- atomic Cl adsorbed on Si-terminated C54-TiSi2(111) precovered with 8.8 Br per nm², cell cross-section 1.36 nm^2: rev-vdW-DF2 (remark: the surface itself rearranges; an adsorbed state may be short-lived; the layer has a lower arrangement that the search missed; the search may have missed a lower arrangement of the layer; may include a further rebuilding of the surface; the layer is metastable) shortest bond from adsorbate Cl to surface Si 2.10 Å